Task: estimate the r2SCAN result for C_Hf near the a-HfO2/a-SiO2 interface (0.1 Å into the amorphous SiO2 from interface 2, at a site bonded to 7 O, Fermi level at the VBM of amorphous HfO2, against graphite and hcp Hf) (remark: one site in one model; includes a wider rearrangement of the stack; not converged with the cell's size; its depth differs with its charge; not checked against measurements).
Answer: formation energy of the +2 charge state 7.68 eV

Q: What does RPBE//rev-vdW-DF2 give for CH2N(ads) on Ni2Al3(10-11) with Al termination (remark: the same calculation in rev-vdW-DF2 missed its lab check)?
A: The E_f [CH4(g)/NH3(g)/H2(g) reference] is 0.87 eV.

Q: What does DD-r²SCAN give for Ba on Hf's site next to F on O's site in monoclinic HfO2 (space group P21/c) (on the O site with 3 Hf neighbours at a mean 2.08 Å, net spin 0 μB at charge +1 and 1 μB at charge 0) (remark: one charge is never the lowest (negative U))?
A: The generalized coordinate change ΔQ, charge states +1/0 is 4.60 amu^½ Å and the maximum atomic displacement between charge states +1 and 0 is 0.44 Å.

Q: What does r²SCAN+rVV10 give for the etch step Br(g) → Br (on its neighbour Si), with the surface's Si-Si parted (the first reaction of Br• near the Si-Si chain bond of (*Si)(*SiF)2SiF) on (110) surface of silicon with one F atop every top-layer Si atom (A = 1.25 nm² per surface cell) (remark: not checked against measurements; without the halogen atom's spin-orbit coupling)?
A: The ΔE from the separated reactants to the product is -1.30 eV.

Task: estimate the r2SCAN result for C on O's site with added H near the interface of amorphous Al2O3 on β-Ga2O3(-201) (3.4 Å from interface 1 on the β-Ga2O3 side) (remark: one site in one model; a metastable level in HSE06; the same calculation in HSE06 missed its lab check).
Answer: Fermi-level position of the +2/+1 charge-state crossover above the β-Ga2O3 VBM 1.20 eV, Fermi-level position of the +1/0 charge-state crossover above the β-Ga2O3 VBM 1.84 eV and Fermi-level position of the 0/-1 charge-state crossover above the β-Ga2O3 VBM 1.80 eV

Task: estimate the LDA result for a bilayer of HfSSe (Se-Hf-S from the bottom) on HfSe2 midway between AbC AcB and AbC BaC stacking (sites lettered from the bottom, anions in capitals, strained to a common lattice) (remark: not checked against measurements; rough, as the gap is nearly or fully closed).
Answer: stacking energy ΔE_stack relative to the AbC AcB registry 14.62 meV per unit cell, interlayer separation measured between the facing planes of atoms 3.065 Å and potential step ΔV (upper minus lower vacuum) 59.5 mV

Task: estimate the r²SCAN+rVV10 result for the band of the bend of OH bonded to Si (mixed with the Si-O stretch of OH bonded to Si; motion of the slab's own bonds; the lower in wavenumber of 2 such; one mode per cell) at the reacting site before the step O-SiMe3* + AlMe3 → O-AlMe2* + SiMe4 (earlier: SiMe3(NMe2) binds at O-H and loses NMe2 as HNMe2) on hydroxylated α-cristobalite SiO2(101) (single silanols, 4.9 OH/nm²) (A_cell = 1.6 nm²) (remark: such values missed their lab check in r2SCAN+rVV10).
Answer: harmonic normal-mode frequency 885 cm-1

Q: What does PBEsol give for Mo interstitial migration in 3C-silicon carbide (path: the lowest for long-range travel, charge +1) (remark: not checked against measurements)?
A: The lowest eigenvalue of the saddle-point elastic dipole tensor relative to the orientation-averaged ground state (positive for lattice expansion) is -3.2 eV, the intermediate principal value of the saddle-point elastic dipole tensor relative to the orientation-averaged ground state (positive = expansive) is -1.6 eV and the max. principal value of the migration dipole tensor, transition state minus orientational average of the ground state (> 0 for expansion) is 4.7 eV.

Task: estimate the BEEF-vdW on rev-vdW-DF2 geometries result for an ordered monolayer of the amine C12H27N (R-NH2 → RNH2*, R = dodecyl) on bare Rh(111) (remark: not checked against measurements; a small difference, which magnifies errors).
Answer: reaction energy ΔE_r per molecule inserted into the monolayer (from 4.02 to 4.60 molecules/nm², negative if downhill) -1.0 eV and reaction energy ΔE_r per molecule inserted into the monolayer (from 4.60 to 5.36 molecules/nm², negative if downhill) -1.6 eV

Task: estimate the r2SCAN result for a Ga atom (bonded to 4 O; 3.54 Å from the defect) at interstitial H (charge -1; as H on metal; nearest metals In at 1.8 Å, In at 2.2 Å, Ga at 2.7 Å, Zn at 2.8 Å and Ga at 2.9 Å) in In-Ga-Zn oxide (amorphous, 2:1:2 metal atomic ratio) (remark: such values missed their lab check; a learned potential made the glass; usually not the lowest form at this charge).
Answer: ⁷¹Ga C_Q -8.2 MHz and asymmetry η_Q of the quadrupole coupling tensor 0.60

Task: estimate the RPBE//r²SCAN+rVV10 result for the ligand transfer Cl* + Zn(CH3)2 → CH3* + ZnCl(CH3), which hands CH3 to a top Cu atom (originally bonded to 3 Cl) on (110)-oriented CuCl surface (A = 1.60 nm² per surface cell) (remark: not checked against measurements; the whole slab distorted, so it may not be the real surface).
Answer: adsorption energy before reaction (negative if bound) 0.42 eV, reaction energy with products still adsorbed, relative to the separated reactants 0.42 eV and net reaction energy including product desorption, relative to the separated reactants, for the lowest-energy surface form found 0.11 eV

Task: estimate the ωB97X-D3(BJ) result for the gas-phase oxidative addition Pt(acac)2 + CH3OH → PtH(CH3O)(acac)2 (acac: acetylacetonate).
Answer: partial charge on the product's platinum atom (Hirshfeld scheme) 0.62 e

Q: What does HSE06-D3(BJ) on r²SCAN+rVV10 geometries give for one C atom on free-standing graphene with a Stone-Wales defect (remark: barely checked against measurements)?
A: The energy released on binding the free atom at its most stable site is 6.45 eV.

Q: What does HSE06 on r²SCAN geometries give for an In atom (bonded to 6 O; 2.87 Å from the defect) at interstitial H (charge +1; as a hydroxyl; nearest metals Ga at 2.5 Å, In at 2.6 Å, Ga at 2.7 Å, In at 2.9 Å and Ga at 2.9 Å) in In-Ga-Zn oxide (amorphous, 2:3:1 metal atomic ratio) (remark: such values missed their lab check, which had only other elements; a learned potential made the glass)?
A: The C_Q (e²qQ/h) of ¹¹⁵In is 175 MHz.

Q: What does optB88-vdW//rev-vdW-DF2 give for SiH3SiH(a) → SiH3(a) + SiH(a), CoSi2(110), Co/Si termination (remark: not checked against measurements)?
A: The surface reaction energy ΔE, each adsorbate in its own cell is -0.13 eV.

Task: estimate the HSE06 result for Bi at the Al position in rhombohedral LAO (total spin moment of 1 μB in the +1 charge state and 0 μB in the 0 charge state) (remark: one charge is never the lowest (negative U)).
Answer: generalized coordinate change ΔQ, charge states +1/0 4.31 amu^½ Å and maximum atomic displacement between charge states +1 and 0 0.35 Å

Task: estimate the r2SCAN result for Cu transport along the coincidence interface of Rh(111) with α-Al2O3(0001), Al-terminated (domain-matched at 3:1 surface unit cells, 30° twist, Al2O3 carrying strains of -2.2% and -2.2%) (remark: this method missed its lab check; an idealized interface; the cell's two interfaces act on each other across the thin layer).
Answer: energy of Cu in the substitutional position above its ground-state configuration there 0.00 eV, relative stability of the Cu_Rh–V_Rh pair (energy above the most stable Cu state there) 0.96 eV and relative stability of the Cu interstitial/interstitialcy (energy above the lowest-energy Cu state there) 1.80 eV

Task: estimate the r2SCAN result for an O atom (bonded to 3 Ga; 3.50 Å from the defect) at interstitial H (charge +1; as a hydroxyl; nearest metals Ga at 2.3 Å, Ga at 2.4 Å, Ga at 2.4 Å, Ga at 2.5 Å and Ga at 2.9 Å) in amorphous-phase Ga2O3 (remark: such values missed their lab check; a learned potential made the glass).
Answer: ¹⁷O quadrupolar coupling constant C_Q 6.28 MHz and asymmetry η_Q of the quadrupole coupling tensor 0.27

Task: estimate the PBEsol on HSE06 geometries result for a defect pair of La at the Zr position and Y at the Zr position in ordered Hf0.5Zr0.5O2 (space group Pc) (polar orthorhombic phase, Hf and Zr in alternate (001) planes, charge -1, spin 1/2, about C1 symmetry, nucleus: Hf with 7 O at 2.03 to 2.26 Å, 2.06 Å from the atom with the most spin) (remark: this charge is never the stable one).
Answer: spin density integrated over the atom's Voronoi cell -0.008 electrons

Q: What does optB88-vdW//rev-vdW-DF2 give for COOH adsorbed on the Mo(321) surface precovered with 2.7 × 10^14 CH2CHCH2/cm² (lateral cell area: 1.11 nm²) (remark: the same calculation in rev-vdW-DF2 missed its lab check on clean surfaces)?
A: The E_f [H2O(g)/CH4(g)/H2(g) reference] is 0.39 eV and the coverage-induced change in adsorption energy from the clean surface (positive if weaker) is 0.07 eV.

Task: estimate the HSE06 result for a Ga dangling bond (backed by three N) near the interface of SiO2 on GaN(1-100) (0.7 Å into the GaN from interface 1, total charge +1, reaction: Ga-H + H on an anion → bare Ga + H2) (remark: one path at one site in one model; the H2 is bound to the site; not checked against measurements).
Answer: barrier for the forward reaction 0.27 eV, backward barrier 0.05 eV and energy difference between final and initial states, E_f − E_i 0.22 eV

Task: estimate the RPBE//r²SCAN+rVV10 result for the removal of one surface atom as GeI3(g) on I/Ge(100), coverage 7.8 I nm⁻², adsorbed on the clean p(2×2) buckled-dimer reconstruction (A = 1.28 nm² per surface cell) (remark: not checked against measurements; a rebuilt layer, which a real surface needn't reach; an upper bound).
Answer: E_removal (easiest site found, any ligands from the surface) 0.34 eV

Task: estimate the r²SCAN+rVV10 on rescaled rev-vdW-DF2 geometries result for outward H diffusion at the mixed Mo/Si-terminated (110) surface of tetragonal MoSi2 (1.9 H atoms/nm², from the most stable subsurface site within 2.15 Å of the surface to the most stable surface site) (remark: not checked against measurements).
Answer: overall energy barrier without zero-point correction 0.21 eV

Q: What does HSE06 give for vacancy-assisted diffusion of substitutional Mg on Ca sites in cubic calcium fluoride (path: the lowest for long-range travel, charge -2) (remark: not checked against measurements)?
A: The lowest eigenvalue of the saddle-point elastic dipole tensor relative to the orientation-averaged ground state (positive for lattice expansion) is -1.2 eV, the intermediate principal value of the saddle-point elastic dipole tensor relative to the orientation-averaged ground state (positive = expansive) is 7.9 eV and the max. principal value of the migration dipole tensor, transition state minus orientational average of the ground state (> 0 for expansion) is 13.9 eV.

Q: What does transition-state theory with Eckart tunneling on PW6B95-D3(BJ)//ωB97X-D3(BJ) give for the vapor-phase conversion of IrH(CO)3 into IrH2(CH3O)(CO)3 via CH3OH oxidative addition (remark: the same calculation in ωB97M-V missed its lab check on rates; may be far slower at low pressure)?
A: The log10 of the high-pressure-limit rate constant (cm³ molecule⁻¹ s⁻¹) at 100 °C is -33.6, the log10 of the high-pressure-limit rate constant (cm³ molecule⁻¹ s⁻¹) at 200 °C is -29.8, the log10 of the high-pressure-limit rate constant (cm³ molecule⁻¹ s⁻¹) at 300 °C is -27.1 and the log10 of the high-pressure-limit rate constant (cm³ molecule⁻¹ s⁻¹) at 400 °C is -25.2.

Task: estimate the r²SCAN on HSE06 geometries result for a defect pair of Ga at the Al position and Si at the Al position in alpha-aluminum oxide (charge 0, spin 1/2, about C3 symmetry, nucleus: O with 4 Al at 1.82 to 2.02 Å, 4.17 Å from the atom with the most spin, mean of 3 alike) (remark: this charge is never the stable one; in a test radical the isotropic part was over 25% off the all-electron value).
Answer: isotropic ¹⁷O hyperfine constant A_iso -10.2 MHz and uniaxial hyperfine constant b of the oxygen-17 nucleus (A∥ = a + 2b) -0.72 MHz

Q: What does ωB97M-V//ωB97X-D3(BJ) give for the gas-phase MoF5 + AlI3 ligand-exchange product complex before dissociation into MoF4I and AlFI2 (spin-1/2 state) (remark: not checked against measurements)?
A: The 298 K enthalpy referenced to the isolated reactants is -176.7 kJ/mol.

Task: estimate the r²SCAN ΔSCF on r²SCAN+rVV10 geometries result for a surface Ti atom (bonded to 7 Si, and to N of the adsorbate; 0.2 Å above the adsorbate-free surface's top heavy atom; one of 2 alike) beside intact adsorbed Ta(NtBu)(NEt2)3 on bare C54-TiSi2(001) (coverage 0.64 per nm²) (remark: its lab check passed, but had no case like this; the thin slab distorts; the surface is metastable, as it has a lower form; partly dissociated, with a bond stretched by over 18%; at best metastable, as a reacted form is lower; a bond of the surface opens).
Answer: Ti 2p3/2 relative binding energy (substrate line set to zero) 0.75 eV, Ti 2p3/2 XPS shift due to initial-state effects, measured from the substrate's own peak 0.96 eV and final-state term of ΔE_B(Ti 2p3/2) relative to the substrate peak -0.21 eV

Q: What does r2SCAN give for a defect pair of Zn at the Cu position and a H interstitial defect in cuprite copper(I) oxide (charge 0, C1 but nearly Cs symmetry, atom: the defect's H, with 1 Zn and 3 Cu as neighbours) (remark: the structure may be metastable in r2SCAN)?
A: The maximum eigenvalue of the atom's 3×3 on-site Hessian block (all other atoms frozen) is 9.07 eV/Å², the middle eigenvalue of the on-site force-constant matrix with all other atoms held fixed is 1.94 eV/Å², the on-site IFC (softest axis, other atoms fixed) is 0.73 eV/Å² and the ΔZPE (H − D, harmonic approximation) is 49 meV.

Q: What does LAK on r²SCAN geometries give for a Ga atom (bonded to 4 O; 3.74 Å from the defect) at an O vacancy (charge +2; the missing O was bonded to 3 Ga; nearest metals Ga at 1.6 Å, Ga at 2.3 Å, Ga at 3.0 Å, Ga at 3.2 Å and Ga at 3.3 Å) in In-Ga-Zn oxide (amorphous, 1:4:1 metal atomic ratio) (remark: such values missed their lab check; a learned potential made the glass; includes a lasting rearrangement of the glass)?
A: The ⁷¹Ga C_Q is 20.5 MHz.

Q: What does HSE06 on r²SCAN geometries give for a Zn atom (bonded to 4 O; 3.94 Å from the defect) at an O vacancy holding two H (charge 0; as two H on metals; the missing O was bonded to 2 In, 1 Ga and 1 Zn; nearest metals In at 2.0 Å, In at 2.2 Å, Ga at 2.3 Å, Zn at 2.8 Å and Ga at 3.3 Å) in In-Ga-Zn oxide (amorphous, 3:1:2 metal atomic ratio) (remark: such values missed their lab check; a learned potential made the glass; includes a lasting rearrangement of the glass)?
A: The ⁶⁷Zn quadrupole coupling constant (C_Q) is 14.3 MHz.

Q: What does optB88-vdW//rev-vdW-DF2 give for *Mo(NH3)I2 → *Mo(NH2)(HI)I on β-Mo2N(001) (Mo/N termination) (remark: this method puts whole depositions too far uphill)?
A: The surface reaction energy ΔE, each adsorbate in its own cell is 1.20 eV.